Calculated properties

## AlMe2(OiPr) adsorbed on bare Mo(110), 0.89 intact molecules per nm²
rev-vdW-DF2 results
remark: the same calculation in r2SCAN+rVV10 missed its lab check; counts from the monomer, though the vapour can be largely dimers; at best metastable, as a reacted form is lower in r2SCAN+rVV10
adsorption energy (negative if bound): -2.49 eV

## the reaction Al(CH3)* → Al* + CH3* on Al/Rh-terminated RhAl(110)
RPBE//rev-vdW-DF2 results
activation barrier from the adsorbed reactant: 1.79 eV

## N dangling bond bonded to three Ga, close to the interface of SiO$_{2}$ on polar Al$_{0.25}$Ga$_{0.75}$N faces, 0.9 Å into the Al0.25Ga0.75N from interface 2, the N face, (000-1), of Al0.25Ga0.75N against SiO2, total charge +1, reaction: N-H + H on an anion → bare N + H2
r²SCAN results
remark: one path at one site in one model; a lower spin state wasn't relaxed; only H's modes are counted; not checked against measurements
zero-point correction to the forward barrier (with hydrogen): -0.312 eV
zero-point correction to the forward barrier (with deuterium): -0.221 eV
zero-point correction to the reverse barrier (with hydrogen): -0.025 eV
zero-point correction to the reverse barrier (with deuterium): -0.018 eV
zero-point correction to the reaction energy (with hydrogen): -0.287 eV
zero-point correction to the reaction energy (with deuterium): -0.203 eV

## clean (111) surface of rhodium, intact adsorbed HCl, surface coverage 1.01 nm⁻²
r²SCAN on r²SCAN+rVV10 geometries results
remark: at best metastable, as a reacted form is lower
work function with the adsorbate: 4.70 eV

## isolated neutral B–Tc atom pair, lowest potential curve found, separated-atom asymptote set to zero
scalar-relativistic r²SCAN results
remark: not checked against measurements
interaction energy (0.125 Å apart): 9915.9 eV
interaction energy (0.15 Å apart): 7166.5 eV
interaction energy (0.2 Å apart): 4204.4 eV
interaction energy (0.25 Å apart): 2720.4 eV
interaction energy (0.3 Å apart): 1815.6 eV
interaction energy (0.35 Å apart): 1239.3 eV

## wurtzite ZnO (P63mc), N on O's site next to N on O's site, charge -1, spin 1/2, about Cs symmetry, nucleus: Zn with 1 N at 1.96 Å and 3 O at 1.98 to 2.00 Å, 1.96 Å from the atom with the most spin
r²SCAN on HSE06 geometries results
remark: the isotropic part lacks core polarization
isotropic ⁶⁷Zn hyperfine coupling a: 13.1 MHz
axial ⁶⁷Zn hyperfine coupling b (A∥ = a + 2b): 5.08 MHz

## the aqueous cleavage of the Si-O bond of Si(OH)F2-OSiH3 (a cluster model of SiO2) by HF2⁻ with NH4⁺, 3 further explicit waters, etchant at 1 mol/L, its parts already together, associative path
r²SCAN-D4/SMD//B3LYP-D4 results
remark: this method missed its lab check
Gibbs energy of the fourth intermediate relative to the separated reactants (adduct, 25 °C): -3.7 kJ/mol
Gibbs energy of the fifth transition state relative to the separated reactants (Si-O breaks, 25 °C): 2.7 kJ/mol
Gibbs energy of the product complex relative to the separated reactants (25 °C): -17.3 kJ/mol

## gaseous TeH(SH)⁻, doublet, anion of: hydrido(sulfanyl)tellurium
ωB97X-D3(BJ) results
Hirshfeld charge on the Te atom: -0.44 e
Hirshfeld charge on the lone H on the central Te: -0.04 e
Hirshfeld charge on the sulfanyl ligand: -0.52 e
Hirshfeld spin population on the Te atom: 0.57
Hirshfeld spin population on the lone H on the central Te: 0.01
Hirshfeld spin population on the sulfanyl ligand: 0.42

## CH3NH2 adsorbed on Ru(0001)
r²SCAN+rVV10//rev-vdW-DF2 results
remark: the same calculation in rev-vdW-DF2 missed its lab check
adsorption energy (negative if bound): -1.52 eV
formation energy (against CH4(g), NH3(g) and H2(g)): -0.38 eV

## gas-phase reaction CuCl(PH3) → CuCl + PH3
a collision-limit estimate on PBE0-D3(BJ) results
remark: not checked against measurements
log10 of an upper bound on the high-pressure rate constant in s⁻¹ (200 °C): -1.7
log10 of an upper bound on the high-pressure rate constant in s⁻¹ (300 °C): 1.6
log10 of an upper bound on the high-pressure rate constant in s⁻¹ (400 °C): 3.9

## gas-phase reaction SiH3(NMe2) + H2O → SiH3(OH) + HNMe2
transition-state theory on ωB97M(2)//PBE0-D3(BJ) results
remark: not checked against measurements; the barrier from the reactants' complex may be much higher
log10 of the rate per molecule in s⁻¹ under 100 Pa of the co-reactant (200 °C): -5.4
log10 of the rate per molecule in s⁻¹ under 100 Pa of the co-reactant (300 °C): -4.1
log10 of the rate per molecule in s⁻¹ under 100 Pa of the co-reactant (400 °C): -3.2

## bare cobalt(0001), reaction MoO2Cl2 → MoO2Cl* + Cl*, at a gas pressure of 10 Pa, in a 0.84 nm² simulation cell
transition-state theory on r²SCAN+rVV10 results
remark: this method missed its lab check on sticking probabilities; an upper limit; no saddle was found
log10 of the reaction probability per collision (250 °C): 0.0

## a-InGaZnO$_{4}$ model prepared by cooling at 3 K/ps, O atom (bonded to 1 In and 3 Zn at 1.90 to 2.32 Å), melt-quench model no. 3, without defects
LAK on r²SCAN geometries results
remark: such values missed their lab check; a learned potential made the glass
quadrupole coupling C_Q of ¹⁷O: -1.27 MHz

## the aqueous cleavage of the Si-O bond of Si(OH)3-OH by NH3, 3 further explicit waters, etchant at 1 mol/L, associative path
ωB97M-V/C-PCM//B3LYP-D4 results
remark: this method missed its lab check
Gibbs energy barrier at 25 °C (largest rise from the reactants or any minimum reached first): 112.1 kJ/mol
log10 of the Eyring rate per bond in s⁻¹ (25 °C, 1 mol/L of etchant): -6.8

## Ca-substituted polar orthorhombic Hf$_{0.5}$Zr$_{0.5}$O$_{2}$ with Ca on 3.12% of cation sites and 1.56% of the O sites vacant to compensate it, (111) growth plane, -3% biaxial strain, disorder represented by a single quasi-random Zr$_{16}$Hf$_{15}$CaO$_{63}$ supercell
r²SCAN+rVV10 results
density: 8.258 g/cm³
effective polar phonon frequency: 312 cm-1

## model SiOCH: methylated a-SiO$_{2}$, 2.8 Si-CH$_{3}$ nm⁻², 1.4 OH nm⁻², reaction RuCpEt(CO)2 → Ru(C5H5)Et(CO)* + CO (RuCpEt(CO)2 = dicarbonyl(cyclopentadienyl)(ethyl)ruthenium), surface cell area 1.45 nm²
ωB97M-V//r²SCAN+rVV10 results
remark: not checked against measurements; one patch of a glass that a learned potential made; the slab may have a lower form
reaction energy (from the separated reactants to the adsorbed products): 1.01 eV
reaction energy (from the separated reactants to the separated products): 1.07 eV
desorption energy of the gaseous product: 0.06 eV

## H⁺ release from [In(C$_{3}$H$_{4}$N$_{2}$)(H$_{2}$O)$_{5}$]³⁺ to form [In(C$_{3}$H$_{4}$N$_{2}$)(OH)(H$_{2}$O)$_{4}$]²⁺ in aqueous solution, ligand, in any protonation state: pyrazole
r²SCAN-D4/SMD//B3LYP-D4 with no outer waters and a literature proton hydration energy results
remark: the same calculation in ωB97M-V/SMD missed its lab check; the method's mean absolute error on like measurements is 4.0 log units; a structure keeps a stray imaginary mode
pKa at 25 °C: -1.6

## Σ59 (553)[1-10] symmetric tilt grain boundary in diamond-cubic Si
HSE06 results
remark: not checked against measurements; may depend on the cell's size
grain boundary energy: 0.432 J/m²

## a-In–Ga–Zn–O with cation ratio In:Ga:Zn = 2:1:2, In atom (with a share of the trapped electrons; neighbours O at 2.13, 2.21, 2.24, 2.26 and 2.33 Å; nearest metal In at 2.81 Å; 2.71 Å from the defect) at interstitial H (charge -1; as a hydroxyl; nearest metals Ga at 2.3 Å, In at 2.4 Å, Zn at 2.7 Å, In at 2.7 Å and Zn at 2.8 Å)
HSE06 ΔSCF on r²SCAN geometries results
remark: not checked against measurements; a learned potential made the glass; it may ionize in a larger cell; metals trap two of the electrons, and in HSE06 such forms are almost never as stable as charge +1; without the cell's charged background, about 0.2 eV higher per unit of positive charge
core-level In 3d binding-energy shift (relative to its element's mean in the defect-free film): -0.42 eV

## aqueous cleavage of the Si-O bond of Si(OH)-O at a corner of the cage Si4O6, whose other corners bear H (a cluster model of SiO2) by HF, plus 3 explicit H2O, etchant conc. 1 M, proceeding associatively
ωB97M-V/SMD//B3LYP-D4 results
remark: this method missed its lab check; in ωB97M-V/SMD it lies below a neighboring minimum, so is no barrier from that side
Gibbs energy of the second transition state relative to the separated reactants (Si-O breaks and H transfer, 25 °C): 22.9 kJ/mol

## monoclinic hafnium oxide, carbon in an interstitial position ($\mathrm{C_{i}}$), μ$_{tot}$(q = 0) = 0 μB, μ$_{tot}$(q = -1) = 1 μB, q = 0 in a metastable atomic configuration
r²SCAN results
remark: one charge is never the lowest (negative U); such energies were too low in their lab check
vertical emission energy if radiative (electron capture at charge 0): 0.25 eV
vertical photoionization energy (electron release from charge -1): 3.07 eV

## TiAl (P4/mmm), B trapped at a vacancy of Ti, B next to 4 Ti and 8 Al
r²SCAN results
remark: run without spin, though r2SCAN would give the crystal moments; it has a very soft mode at the vacancy, so its vibrations are rough
vibrational energy ħω of B in the fixed host (lowest of three modes): 2 meV
vibrational energy ħω of B in the fixed host (middle of three modes): 33 meV
vibrational energy ħω of B in the fixed host (highest of three modes): 33 meV

## bilayer of a-HfO$_{2}$ on top of a-InGa$_{3}$Zn$_{2}$O$_{8}$, O atom (bonded to 2 Ga at 1.84 to 1.91 Å and 1 In at 2.16 Å; 3.1 Å into the amorphous InGa3Zn2O8 from the interface) in a stack
r²SCAN ΔSCF on HSE06 geometries results
remark: atoms' shifts narrowly missed their lab check; one small model of the interface
core-level O 1s binding-energy shift (relative to the mean line inside the amorphous InGa3Zn2O8): -0.80 eV

## Si dangling bond with mixed Ge/O/Si backbonding near the interface of a HfO$_{2}$/SiO$_{2}$ stack on Si$_{0.75}$Ge$_{0.25}$(001) pseudomorphic to Si, 0.6 Å into the Si0.75Ge0.25 from interface 1, the upper (001) face of Si0.75Ge0.25 against SiO2, total charge 0, reaction: Si• + H2 → Si-H + H
LC-ωPBE results
remark: one path at one site in one model; the released atom ends up bonded, not free; the same calculation in HSE06 missed its lab check
forward barrier: 1.15 eV
reverse barrier: 1.13 eV
reaction energy (final less initial state): 0.02 eV

## isolated neutral Sc–La atom pair, lowest potential curve found, separated-atom asymptote set to zero
scalar-relativistic PBE0 results
remark: not checked against measurements
interaction energy (0.3 Å apart): 7555.0 eV
interaction energy (0.35 Å apart): 5102.5 eV
interaction energy (0.4 Å apart): 3596.6 eV
interaction energy (0.45 Å apart): 2620.5 eV
interaction energy (0.5 Å apart): 1919.9 eV
interaction energy (0.6 Å apart): 1052.1 eV

## Ir (Fm-3m), free-standing 4 nm thick (111) film, 18 atomic layers, 300 K, current along [10-1]
r²SCAN results
remark: not checked against measurements; a lower magnetic state may have been missed
ballistic conductance per width: 91.7 G₀/nm
ballistic conductance per cross-sectional area: 1.77 ×10¹⁵ S/m²
ratio to the bulk's ballistic conductance per area: 0.884
ratio to the bulk's conductivity (at the same constant relaxation time): 0.756

## breakup of the free negative ion AlH(SiH$_{3}$)⁻ into Al(SiH$_{3}$) and H⁻ fragments
ωB97M-V//ωB97X-D3(BJ) results
remark: not checked against measurements
dissociation energy at 0 K: 2.84 eV

## aqueous conversion of [Fe(C2O4)(H2O)4] (octahedral, quintet, ligand bound by 2 carboxyl O) to [Fe(C2O4)(H2O)3] (trigonal bipyramidal, quintet, ligand bound by 2 carboxyl O), balanced by liquid water; ligand, in any protonation state: oxalate
LC-ωPBE-D3(BJ)/SMD//B3LYP-D4 with no outer waters results
remark: not checked against measurements
standard Gibbs energy change at 25 °C: 7.4 kJ/mol

## bixbyite indium oxide (No. 206), vacancy-hafnium pair (VIn–HfIn), charge -2, on the In site with 6 O at 2.18 Å and the In site with 6 O at 2.13 to 2.23 Å, atom: O with 1 Hf at 2.05 Å and 2 In at 2.07 to 2.11 Å, 2.1 Å from the defect
r²SCAN results
Bader charge of O (ground state): -1.28 e
change in the Bader charge of O (from the perfect crystal): 0.01 e

## rutile TiO$_{2}$ codoped with 1 Al_Ti and 1 F_O per 8 f.u., epitaxial (110) film at a biaxial strain of 0%, most stable of the arrangements tested, Cm phase, in the ideal rutile frame with a ≤ b
PBEsol results
remark: not checked against measurements; the cell is polar, so this may be a frozen ferroelectric's response; undoped rutile TiO2 comes out much too soft; includes local shifts around the defects
ionic polarization from formal charges: 10.3 μC/cm²

## rutile germanium dioxide, arsenic atom occupying an oxygen lattice site (AsO)
HSE06 results
remark: not checked against measurements
emission width at 300 K (hole capture at charge -1): 0.64 eV

## AlMe3 adsorbed on a free monolayer of MoS2, with one top S in 16 missing, 0.72 intact molecules per nm²
rev-vdW-DF2//r²SCAN+rVV10 results
remark: not checked against measurements
adsorption energy (against half a free Al2Me6 molecule): -0.16 eV